Calculated properties

Q: What does r²SCAN ΔSCF give for an O atom (of a hydroxyl; neighbours Ga at 1.84 Å (which has 5 O), Zn at 2.00 Å (5 O); H at 0.995 Å; 1.0 Å from the defect) at interstitial H (charge -1; as a hydroxyl; nearest metals Zn at 2.3 Å, Ga at 2.5 Å, Zn at 2.8 Å, Ga at 2.9 Å and Ga at 3.2 Å) in amorphous InGaZnO₄ (a-InGaZnO₄) (remark: a learned potential made the glass; it may ionize in a larger cell; metals trap two of the electrons, and in HSE06 such forms are almost never as stable as charge +1; includes a lasting rearrangement of the glass; without the cell's charged background, about 0.2 eV higher per unit of positive charge)?
A: The core-level O 1s binding-energy shift (relative to its element's mean in the defect-free film) is 1.20 eV.